Simulation summary

Within r2SCAN+rVV10 with HSE06 band edges, the sodium fluoride (100)/cubic strontium zirconate (100) heterojunction is found to have a valence band lineup (NaF measured from SrZrO$_3$) of -3.12 eV and a conduction band lineup (NaF measured from SrZrO$_3$) of 0.867 eV.

the lithium chloride (100)/rhodium trifluoride (01$\bar{1}$2) heterojunction was studied in r2SCAN+rVV10 with HSE06 band edges, where its valence band lineup (LiCl measured from RhF$_3$) equals 0.658 eV and its conduction band lineup (LiCl measured from RhF$_3$) equals 5.35 eV.